DFT results

- InGaZnO4 in a low-density amorphous state at 5.24 g/cm³, Zn atom (bonded to 5 O; 2.51 Å from the defect) at interstitial H (charge -1; as a hydroxyl; nearest metals Zn at 2.5 Å, Ga at 2.5 Å, In at 2.6 Å, In at 2.7 Å and Zn at 3.0 Å): r2SCAN (remark: such values missed their lab check; a learned potential made the glass; metals trap two of the electrons, and in HSE06 such forms are almost never as stable as charge +1; includes a lasting rearrangement of the glass) C_Q(⁶⁷Zn) 21.4 MHz, η_Q 0.10